{"formula": "SnPd4Ag", "sg": "#216", "xc": "PBEsol+DMFT", "maximum dynamically screened moment of a d shell in the paramagnetic state [μ_B]": 0.043, "maximum short-time (τ = 0) d-shell moment [μ_B]": 0.676, "quasiparticle mass enhancement": 1.071}
{"formula": "C3H5NS2", "sg": "#2", "case": "pressurized to 1.5 GPa", "xc": "HSE06+D3", "computed Eg [eV]": 3.8}
{"formula": "Zr2Ir2Al3Ga", "sg": "Cm", "case": "+2% biaxial strain in the (010) plane", "xc": "PET-OMat-S (machine-learned potential)", "energy relative to the unstrained structure [meV per atom]": 7.269, "average in-plane stress (σxx + σyy)/2 (tensile > 0) [GPa]": 3.173}
{"formula": "Ga5Al2N5Sb2", "sg": "R3m", "xc": "MACE-MPA-0 (machine-learned potential)", "lowest zone-center optical phonon frequency (negative if imaginary) [1/cm]": 11.40}